* the reaction Ru(cymene)(chd)* → Ru(cyclo[C(C(CH3)2)CHCHC(CH3)CHCH])(chd)* + H* on Ru(0001) precovered with 0.6 cymene per nm², 1.59 nm² cell, chd: 1,3-cyclohexadiene, cymene: p-cymene: RPBE//rev-vdW-DF2 (remark: the reactant is unbound in this method, so this means little) reaction barrier measured from the adsorbed reactant 0.44 eV
* CH₂NH₂(a) → CHNH₂(a) + H(a) on the Mo(110) facet: r²SCAN+rVV10//rev-vdW-DF2 (remark: the same calculation in rev-vdW-DF2 missed its lab check) reaction barrier measured from the adsorbed reactant 0.59 eV